Calculated properties

Task: estimate the transition-state theory with Eckart tunneling on ωB97M-V//ωB97X-D3(BJ) result for the gas-phase reaction GeCl4 + (CH3)2NNH2 → GeCl3NHN(CH3)2 + HCl (remark: this method missed its lab check on rates).
Answer: log₁₀ reaction probability per collision (100 °C, high-pressure limit) -13.7, log₁₀ reaction probability per collision (200 °C, high-pressure limit) -12.1, log₁₀ reaction probability per collision (300 °C, high-pressure limit) -11.0 and log₁₀ reaction probability per collision (400 °C, high-pressure limit) -10.2

Q: What does DD-PBE0 on r2SCAN geometries give for an added Ir atom in a-ZrSiO4 (charge +3, Fermi level at mid-gap, mean over cells' lowest sites) (remark: not checked against measurements; a learned potential made the glass)?
A: The insertion energy relative to an isolated Ir atom is -3.08 eV.